Simulation summary

| Formula | Symmetry | Functional | Δn | RI |
|---|---|---|---|---|
| MgHfO₃ | R3̄ | r²SCAN, of the electrons alone, at long wavelengths | 0.136 | 1.926 |
| ordered In₀.₂₅Ga₁.₇₅O₃ | P1̄ | r²SCANh, of the electrons alone, at long wavelengths | 0.042 | 1.907 |
| Cs₂Mg₃Te₄ | Ibam | r²SCANh, of the electrons alone, at long wavelengths | 0.068 | 2.072 |
| SrSmCoO4 | I4mm | r²SCAN+U, of the electrons alone, at long wavelengths | 0.018 | 2.319 |
| Ca2InRuO6 | C2/m | HSE06, on the structure from r²SCAN, of the electrons alone, at long wavelengths | 0.044 | 2.249 |
| Cs₃Tl(SO₄)₂ | P3̄m1 | r²SCAN, of the electrons alone, at long wavelengths | 0.011 | 1.639 |
| Ba₃ZnNb₂O₉ | P3̄m1 | r²SCAN, of the electrons alone, at long wavelengths | 0.025 | 2.174 |
| RbLuO₂ | R3̄m | HSE06, of the electrons alone, at long wavelengths | 0.083 | 1.833 |